Computed values

compound  case  method  remark  ¹¹⁵In quadrupolar coupling constant C_Q [MHz]
non-crystalline InGaZnO4 formed by cooling at 270 kelvin per picosecond  In atom (bonded to 5 O; 3.66 Å from the defect) at an O vacancy (charge 0; the missing O was bonded to 1 In and 2 Ga; nearest metals Ga at 1.4 Å, Ga at 1.5 Å, In at 2.3 Å, In at 3.3 Å and In at 3.7 Å)  HSE06 on r²SCAN geometries  such values missed their lab check, which had only other elements; a learned potential made the glass; includes a lasting rearrangement of the glass  245